{"formula": "GeS", "sg": "Cmcm", "xc": "r2SCAN+rVV10", "lowest zone-center optical phonon frequency (negative if imaginary) [cm^-1]": 17.95}
{"formula": "Cd₄MgSeTe₄", "sg": "Imm2", "xc": "DFT (r2SCAN)", "lowest zone-center optical phonon frequency (negative if imaginary) [cm^-1]": 30.34}
{"formula": "N₂PW₃", "sg": "R32", "xc": "hybrid DFT (HSE06)", "remark": "doubtful: it includes the strain energy of another functional's geometry", "formation enthalpy [eV/atom]": 0.1}
{"formula": "Cd₄HgSSe₄", "sg": "R3m", "xc": "PET-MAD-S 1.6 (machine-learned potential)", "volume [Å3/atom]": 28}
{"formula": "AgAlSeTe", "sg": "I2₁2₁2₁", "xc": "DFT (r2SCAN)", "average distance d_avg from Se to the 4 nearest atoms [Å]": 2.565}
{"formula": "SbPO4", "sg": "Cmcm", "xc": "DFT-PBEsol", "static relative permittivity": 36}
{"formula": "CsBrF2", "sg": "Pnnm", "case": "+1.5% biaxial strain in the (010) plane", "xc": "SevenNet-0 (machine-learned potential)", "remark": "doubtful: it relaxed to a cell whose proportions differ from the given one's by over 8%", "strain-induced change in total energy [meV per atom]": 0.757, "mean in-plane stress σ_∥ (positive = tensile) [GPa]": 0.264}
{"formula": "CV", "sg": "Cmcm", "experimental value": "CV (NaCl type, Fm-3m): band gap = 0 eV (a metal, no gap)", "xc": "MGGAC", "calculated bandgap energy [eV]": 0.0}